DFT results

- V2FeCo (P4/mmm), on the lattice of Ti2FeCo: rMS-RPBEl magnetization M 0.68 Bohr magnetons per atom
- Nb₂ZrCaO₈ (I4̄m2, No. 119), [110]–[001] shear strain: +4.5%: HSE06 average nearest-neighbour interatomic distance 1.894 Å, distance from zirconium to the closest atom in its first coordination shell 2.157 Å, longest Zr bond length in the first coordination shell 2.506 Å